Computed values

monoclinic CoCr₂Se₄ (110) surface (space group C2/m, monoclinic), d_slab = 6.8 Å
functional: DFT-HSE06
work function: 5.2 eV

AuBi, (001)-cut slab, approximately 12 Å thick
functional: DFT-PBEsol
work function: 4.5 eV

tetragonal AgIn₄ (110) surface (space group I4/m, tetragonal), d_slab = 19.5 Å
functional: DFT-PBEsol
remark: doubtful: the cells may differ in a second way, such as a distortion that only some of them made, so their differences needn't come from the stated change
work function: 4.0 eV

tetragonal La₂YNi₂B₂N₃ (100) surface (space group I4/mmm, tetragonal), d_slab = 7.3 Å
functional: r2SCAN+rVV10
work function: 2.9 eV

SrScSn, (100)-cut slab, ~7 Å thick, indexed on the ordered crystal's axes, outermost Sc replaced by Mn
functional: rev-vdW-DF2
work function: 3.3 eV

orthorhombic LaNi₂GeN (100) surface (space group Cmcm, orthorhombic), d_slab = 7.3 Å
functional: DFT-HSE06
work function: 3.6 eV

BaYIn2 (space group P4/mmm), (110) surface, 11.0 Å film
functional: GAM
work function: 2.9 eV

MgScNi, (001)-cut slab, ~8 Å thick, indexed on the ordered crystal's axes, outermost Mg replaced by Cd
functional: MS-PBEl
work function: 3.6 eV

tetragonal Co₈Au (001) surface (space group I4/mmm, tetragonal), d_slab = 7.1 Å
functional: DFT-HSE06
remark: doubtful: the run may have ended in a false, metastable or unconverged electronic or spin state
work function: 4.3 eV

Ba₃Sr, (001)-cut slab, t_film ≈ 14 Å, surface ∥ parent {110}_cubic, outermost Ba → La
functional: DFT-r2SCAN
work function: 2.7 eV

HfAu₂Zn, (110)-cut slab, ~9 Å thick, outermost Hf replaced by Mn
functional: DFT-PBEsol
work function: 4.6 eV

Zr₃Fe₂Cu, (110)-cut slab, approximately 9 Å thick
functional: DFT-HSE06
work function: 4.0 eV

tetragonal FeCoPt₂ (100) surface (space group I4/mmm, tetragonal), d_slab = 5.7 Å
functional: BEEF-vdW
work function: 5.2 eV

tetragonal SnTe₃ (110) surface (space group P4/mmm, tetragonal), d_slab = 12.6 Å
functional: DFT-HSE06
remark: doubtful
work function: 4.6 eV

monoclinic TaNbGe₄ (010) surface (space group C2/m, monoclinic), d_slab = 10.1 Å
functional: DFT-PBEsol
work function: 4.5 eV

tetragonal LaSb₂ (100) surface (space group P4/nmm, tetragonal), d_slab = 13.6 Å
functional: DFT-PBEsol
work function: 3.0 eV